Simulation summary

Crystal; Symmetry; Case; Functional; Remark; Optical absorption coefficient α at 1064 nm [per μm]; Photovoltaic efficiency limit for an absorber thickness of 500 nm [%]; Refractive index at 1064 nm; Refractive-index anisotropy at 1064 nm
NaNbTe2; R3m, no. 160; gap: G0W0, wavelength: 1064, thickness: 500; an independent-particle absorption spectrum (r2SCAN, shifted to G0W0's gap); on G0W0's gap; 9.56; 19.3; 4.49; 1.840